crystal & system & theory & remark & result \\
\hline
InGaZnO$_{4}$ in a low-density amorphous state at 4.75 g/cm³ & O atom (bonded to 2 In and 1 Ga at 1.85 to 2.11 Å), pristine, quenched model 5 & LAK on r²SCAN geometries & such values missed their lab check; a learned potential made the glass & NQCC C_Q for ¹⁷O 5.10 MHz \\
amorphous Ga2O3 & O atom (neighbours Ga at 1.82 Å (which has 4 O), Ga at 1.92 Å (5 O), Ga at 1.98 Å (4 O); 2.71 Å from the defect) at an O vacancy holding one H (charge +1; as H on metal; the missing O was bonded to 3 Ga; nearest metals Ga at 1.8 Å, Ga at 2.0 Å, Ga at 2.9 Å, Ga at 3.0 Å and Ga at 3.4 Å) & LAK on r²SCAN geometries & such values missed their lab check; a learned potential made the glass & NQCC C_Q for ¹⁷O 5.32 MHz; asymmetry parameter η of the electric field gradient tensor 0.80 \\